Formula & Case & Theory & Remark & Transition-state energy referenced to the reactants at infinite separation [eV] \\
\hline
bare W(110) & reaction Y(MeCp)3 → C18H20Y* + H* (by C-H scission; Y(MeCp)3 = tris(methylcyclopentadienyl)yttrium), 1.13 nm² cell & r²SCAN+rVV10 & this method missed its lab check on barriers; crowded by its periodic images & -3.78 \\